Crystal & Space group & System & Functional & Remark & Result \\
\hline
IrSc3C4 & Immm, No. 71 & neutral iridium vacancy (VIr), Ir-rich & r2SCAN & - & defect formation enthalpy ΔHf 2.43 eV \\
monoclinic HfO2 & P21/c, No. 14 & barium–strontium complex (BaHf–SrHf) & r2SCAN & the host may rearrange around Ba_Hf(0) & binding energy Eb (> 0 is attractive) for Ba_Hf× + Sr_Hf′′ → (Ba_Hf-Sr_Hf)′′ 0.83 eV \\
wurtzite-stannite SnCdCu2S4 & - & copper antisite on the cadmium site (CuCd) & r2SCAN with HSE06 band edges & - & number of unpaired electrons in the 0 charge state 1; number of unpaired electrons in the -1 charge state 0.00 \\
Au3Ba2(010) surface & Cmcm, No. 63 & top layer Ba, then Au & r2SCAN & - & surface formation energy 0.33 J/m^2 \\
AgZnNiF6 & C2/c & (10-2) surface, ending in F over 2 F, F, AgZnNi and 2 F, from the bulk band edges & HSE06 & - & electron affinity 6.07 eV \\
CoC4N2H4Cl2(021) surface & Cmmm, No. 65 & top layer 2 H, then C2Cl, from the bulk band edges & r2SCAN+rVV10 & - & IP 6.03 eV \\
HfCu2Se3 & C2/m, No. 12 & iron substituting for hafnium (FeHf) & r2SCAN with HSE06 band edges & further charges may be stable & number of unpaired electrons in the -1 charge state 5 \\
Zn7MgSe8(110) surface & F-43m, No. 216 & top layer MgZn3Se4, then Zn4Se4, from the bulk band edges & HSE06 & - & electron affinity 3.81 eV \\
AgMg2InTe4 & I-42m & Ag on Mg's site & r2SCAN+rVV10 with HSE06 band edges & further charges may be stable & (0/1-) defect level above the top of the valence band 0.46 eV; (0/1-) defect level below the bottom of the conduction band 1.60 eV \\
BaTe4O9 & C2/c, No. 15 & barium vacancy (VBa), in the growth that favours it most & r2SCAN with HSE06 band edges & further charges may be stable & ΔHf (EF = E_VBM + Eg/2) 1.04 eV \\
NiMgLa2O6 & R-3, No. 148 & zirconium substituting for lanthanum (ZrLa) & r2SCAN with HSE06 band edges & further charges may be stable & (1+/0) defect level above the top of the valence band 2.03 eV; (1+/0) defect level below the bottom of the conduction band 0.64 eV \\
HfK2H6 & P-62m, No. 189 & tantalum substituting for hafnium (TaHf) & HSE06 & - & (1+/0) defect level above the top of the valence band 4.04 eV; (1+/0) defect level below the bottom of the conduction band 0.85 eV; (0/1-) defect level above the top of the valence band 4.36 eV; (0/1-) defect level below the bottom of the conduction band 0.52 eV \\
TaTbO4 & C2/c, No. 15 & nitrogen substituting for oxygen (NO), site 8f at 0.24 0.47 0.21 & r2SCAN with HSE06 band edges & 4f levels left out & (3+/2+) defect level above the top of the valence band 0.93 eV; (3+/2+) defect level below the bottom of the conduction band 4.78 eV; (0/1-) defect level above the top of the valence band 1.90 eV; (0/1-) defect level below the bottom of the conduction band 3.81 eV \\
HfSiO4 & I41/amd & B on Si's site next to Y on Hf's site & PBE0 & - & binding energy Eb (> 0 is attractive) for B_Si• + Y_Hf′ → (B_Si-Y_Hf)× 1.16 eV; binding energy Eb (> 0 is attractive) for B_Si× + Y_Hf′ → (B_Si-Y_Hf)′ 0.26 eV; binding energy Eb (> 0 is attractive) for B_Si′ + Y_Hf′ → (B_Si-Y_Hf)′′ -0.19 eV \\
Nb5Ba2O9 & P4/mmm, No. 123 & neutral niobium vacancy (VNb), site 2h at 0.5 0.5 0.34, Nb-rich & r2SCAN & - & defect formation enthalpy ΔHf 2.26 eV \\
Sn2ZnBeAs4 & I-4, No. 82 & carbon substituting for arsenic (CAs), in the growth that favours it most & r2SCAN with HSE06 band edges & - & ΔHf (EF = E_VBM + Eg/2) 2.38 eV \\
La4Ti3O12 & R-3 & (01-12) surface, ending in O over Ti, from the bulk band edges & HSE06 & - & electron affinity 2.35 eV \\
cubic CaF2 & - & oxygen–yttrium complex (OF–YCa) & PBE0 & - & binding energy Eb (> 0 is attractive) for O_F× + Y_Ca• → (O_F-Y_Ca)• 0.08 eV; binding energy Eb (> 0 is attractive) for O_F′ + Y_Ca• → (O_F-Y_Ca)× 1.12 eV \\
AgAlSiSe4 & I-4 & Al vacancy, in the growth that favours it most & r2SCAN+rVV10 with HSE06 band edges & further charges may be stable & E_form at the VBM (q = -3) 5.99 eV \\
hexagonal BN & - & carbon–vacancy complex (CB–VB) & HSE06 & - & (0/1-) defect level above the top of the valence band 2.61 eV; (0/1-) defect level below the bottom of the conduction band 2.94 eV; (1-/2-) defect level above the top of the valence band 4.01 eV; (1-/2-) defect level below the bottom of the conduction band 1.54 eV \\
CaV0.75Mn0.25O3 & Pnma, No. 62 & random substitutional alloy & HSE06 & - & theoretical VBM–CBM gap 1.99 eV \\
InMg2AgSe4(001) surface & Cm, No. 8 & top layer Se, then In, from the bulk band edges & r2SCAN+rVV10 & - & electron affinity 4.25 eV \\
IrP2 & P21/c & (001) surface, ending in P over P and Ir & r2SCAN & - & work function 4.96 eV \\
orthorhombic FeS2(010) surface & - & top layer S, then Fe & r2SCAN & - & surface formation energy 1.39 J/m^2 \\
TiGaLaO5(110) surface & C2/c, No. 15 & top layer O, then LaGaO, from the bulk band edges & HSE06 & - & electron affinity 2.02 eV \\
Sr2MgMoO6 & I4/m & (001) surface, ending in MgMoO4 over Sr2O2, from the bulk band edges & HSE06 & - & electron affinity 3.51 eV \\
Ti2O(PO4)2 & P-1 & N on O's site, site 2i at 0.1 0.24 0.21 & r2SCAN with HSE06 band edges & - & (1+/0) defect level above the top of the valence band 1.31 eV; (1+/0) defect level below the bottom of the conduction band 3.49 eV; (0/1-) defect level above the top of the valence band 2.13 eV; (0/1-) defect level below the bottom of the conduction band 2.67 eV \\
ZnMg3O4 & Pm-3m, No. 221 & aluminum substituting for magnesium (AlMg), in the growth that favours it most & r2SCAN with HSE06 band edges & - & ΔHf (EF = E_VBM + Eg/2) 0.38 eV \\
MgMn(CO3)2 & R-3 & (10-14) surface, ending in O over O and MgMnC2O2 & r2SCAN+U & - & energy of filled surface states above the top of the valence band 0.22 eV; azimuthally averaged tensile surface stress 1.4 N/m \\
zinc-blende GaAs & F-43m, No. 216 & nitrogen–selenium complex (NAs–SeAs) & HSE06 & - & net magnetic moment of the defect with charge +1 0 Bohr magnetons \\
Cu2HgGeSe2S2 & C2 & La on Hg's site, in the growth that favours it most & r2SCAN with HSE06 band edges & - & E_form at the VBM (q = +1) 0.93 eV; E_form at the VBM (q = 0) 1.69 eV \\
InPrO3 perovskite & - & native oxygen interstitial (O_i) & r2SCAN with HSE06 band edges & 4f levels left out & (1+/0) defect level above the top of the valence band 0.77 eV; (1+/0) defect level below the bottom of the conduction band 3.43 eV; (0/2-) defect level above the top of the valence band 2.28 eV; (0/2-) defect level below the bottom of the conduction band 1.92 eV \\